First-principles data

formula, space group, method, lattice parameter a [Å], unit cell dimension c [Å]
tetragonal CdBeSi₂As₄, "I-4, #82", r²SCAN, 5.599, 10.91